First-principles data

With HSE06-D3(BJ)//r²SCAN+rVV10 with a ωB97M-V cluster correction, we obtain for the reaction GeH3SiH3(g) + H* → GeH3* + SiH4(g) (exchange with a surface group; the molecule's Ge atom gives one of its own H atoms to the leaving group, and takes the surface's) at a surface Ge atom next to Si on H-passivated Si(001)-2×1 (calculated in a cell of 2.36 square nanometers) (remark: not checked against measurements) a barrier height ΔE‡ referenced to the adsorbed reactant state of 1.62 eV, an E(TS) − E(separated reactants) of 1.12 eV, an E$_a$,rev (from adsorbed products) of 1.92 eV and a maximum rise in energy from any state to a later one on the full reaction and desorption profile of 1.62 eV.
With r²SCAN+rVV10, we obtain for the reaction O-W(NtBu)2(NMe2)* + H2O → O-W(NtBu)(NHtBu)(NMe2)(OH)* (addition across a double bond; following O-H* + W(NtBu)2(NMe2)2 → O-W(NtBu)2(NMe2)* + HNMe2; the grafted W is bonded to one O of the surface) on α-cristobalite SiO2(101) with 4.9 single silanols per nm² (1.63 nm² cell) (remark: not checked against measurements) a barrier height ΔE‡ referenced to the adsorbed reactant state of 0.40 eV, an E(TS) − E(separated reactants) of -0.37 eV and an activation barrier for the reverse reaction of 0.48 eV.
With r²SCAN+rVV10, we obtain for the reaction F* + H* → HF(g) (recombinative desorption) at an adatom and the nearest rest atom (Si-F and Si-H) on otherwise clean Si(111)-2×2 with adatoms (1.54 nm² cell) (remark: this method missed its lab check on barriers) an activation energy barrier (E$_a$) of 2.84 eV, an activation energy of the reverse reaction starting from the adsorbed products of 0.27 eV and a maximum uphill energy along the full pathway through desorption, from any state to any later one of 2.97 eV.
Calculations on the reaction C2H5* + H* → C2H6(g) (recombinative desorption) at two bonded surface atoms (In-C2H5 and N-H) on otherwise bare InN(10-10) (cell cross-section 1.61 nm² parallel to the surface) with rev-vdW-DF2//r²SCAN+rVV10 (remark: r2SCAN+rVV10 missed its lab check on barriers) yield an activation energy barrier (E$_a$) of 2.31 eV and an activation energy of the reverse reaction starting from the adsorbed products of 1.10 eV.
With RPBE//r²SCAN+rVV10, we obtain for the reaction N-H* + N-Ga(NH2)2* → (N)2Ga(NH2)* + NH3 (condensation; following N-H* + GaMe3 → N-GaMe2* + CH4 and then N-GaMe2* + NH3 → N-GaMe(NH2)* + CH4 and then N-GaMe(NH2)* + NH3 → N-Ga(NH2)2* + CH4; the grafted Ga is bonded to one N and one NH2 of the surface) on NH$_2$/H-terminated AlN(10-10), with one NH$_2$ per surface Al and one H per surface N (cell cross-section 0.93 nm² parallel to the surface) (remark: not checked against measurements) an activation energy barrier (E$_a$) of 0.82 eV, an activation energy of the reverse reaction starting from the adsorbed products of 0.43 eV and a maximum uphill energy along the full pathway through desorption, from any state to any later one of 1.20 eV.
Calculations on the etch step (*Ge)2(*GeH)Ge(OH) + H2O(g) + NH3(g) → (*Ge)(*GeH)Ge(OH)2 + *GeH + NH3(g) (H2O breaking the Ge-Ge back bond, with NH3 as the proton's relay) on Ge(100)-(2×1), with one H on each dimer atom (1.28 nm² cell) with HSE06-D3(BJ)//r²SCAN+rVV10 (remark: r2SCAN+rVV10 missed its lab check on barriers; a barrierless path may exist) yield a ΔE‡ relative to the adsorbed reactants of 1.97 eV, a ΔE‡ measured from the separated reactants of 0.94 eV and a reverse barrier height measured from the adsorbed product state of 0.79 eV.
With rev-vdW-DF2//r²SCAN+rVV10, we obtain for the etch step CH3F(g) → CH3 (on 1 O) + F (on 2 Ga), with the surface's Ga-O parted (CH3F breaking its C-F bond) on bare β-Ga2O3(010) (1.37 nm² cell) (remark: not checked against measurements; the surface is metastable, as it has a lower form) a ΔE‡ relative to the adsorbed reactants of 1.36 eV, a ΔE‡ measured from the separated reactants of 0.66 eV and a reverse barrier height of 2.54 eV.
Calculations on the reaction N-Ti(NH2)(NMe2)2* + NH3 → N-Ti(NH2)2(NMe2)* + HNMe2 (co-reactant's ligand exchange; following N-H* + Ti(NMe2)4 → N-Ti(NMe2)3* + HNMe2 and then N-Ti(NMe2)3* + NH3 → N-Ti(NH2)(NMe2)2* + HNMe2; the grafted Ti is bonded to one NH of the surface) on β-Si$_3$N$_4$(0001) with NH$_2$ at 6.0 × 10¹⁴ cm⁻² and NH at 6.0 × 10¹⁴ cm⁻² (calculated in a cell of 1.50 square nanometers) with HSE06-D3(BJ)//r²SCAN+rVV10 (remark: r2SCAN+rVV10 missed its lab check on barriers) yield a barrier height ΔE‡ referenced to the adsorbed reactant state of 1.02 eV, an E(TS) − E(separated reactants) of 0.69 eV, an E$_a$,rev (from adsorbed products) of 0.33 eV and a maximum rise in energy from any state to a later one on the full reaction and desorption profile of 1.02 eV.
Calculations on the reaction Zn(C2H5)2(g) + NH2* → NH(ZnC2H5)* + C2H6(g) (exchange with a surface group; the two bonds swap partners) at a surface Ga atom on otherwise H-terminated GaN(0001) (3/4 ML H, with an H-terminated Ga neighbour, 1.05 nm² supercell) with r²SCAN+rVV10 (remark: not checked against measurements; a barrierless path may exist; a higher saddle may lie on the way; the saddle covers only a later part of the step; the surface rearranged as it relaxed) yield an activation energy relative to the initial point of the path of 1.62 eV, an apparent barrier referenced to separated reactants of -0.87 eV and a maximum uphill energy along the full pathway through desorption, from any state to any later one of 1.77 eV.
Calculations on the reaction BH3(g) → BH2* + H* (dissociative adsorption) at the two atoms of one dimer (bare C and bare C) on otherwise H-covered diamond(001)-2×1 (cell cross-section 1.01 nm² parallel to the surface) with r²SCAN+rVV10 (remark: this method missed its lab check on barriers; no saddle was found) yield an activation energy relative to the initial point of the path of 0.00 eV.
With RPBE//r²SCAN+rVV10, we obtain for the reaction Al(CH3)2* → AlCH3* + CH3* (decomposition of an adsorbed fragment; the group's CH3 moves to a surface Ga atom that is bonded to its site, and its Al atom bonds to a surface Ga atom that is bonded to its site) at two bonded surface atoms (Ga-CH3 and Sb-Al(CH3)2) on otherwise bare GaSb(110) (cell cross-section 1.58 nm² parallel to the surface) (remark: r2SCAN+rVV10 missed its lab check on barriers; the surface rearranged as it relaxed) an activation energy relative to the initial point of the path of 0.65 eV and an activation energy of the reverse reaction of 0.10 eV.
With RPBE//r²SCAN+rVV10, we obtain for the etch step (*Br)2(*O)2(*OH)Zn → the surface without it + ZnBr2(g) (ZnBr2 leaving; once the site has reacted with 2 HBr) on bare wurtzite ZnO(10-10) (1.34 nm² cell) (remark: not checked against measurements; it's only for a move to another site; the saddle may be that of another motion) a forward activation energy of 1.12 eV, an E$_a$,rev (from the adsorbed products) of 1.25 eV and an effective activation energy E$_a$,eff (largest uphill climb from any state to a later one, desorption included) of 1.46 eV.